| Compound | Symmetry | Functional | Near-Fermi-level density of states (DOS, window half-width ≈ 0.4 eV) [states/eV per atom] | E_mix (ref. Zr8Ni and Nb8Ni, both I4/mmm) [meV atom⁻¹] |
|---|---|---|---|---|
| ZrNb7Ni | Imm2 | HSE06 | 0.785 | 36.20 |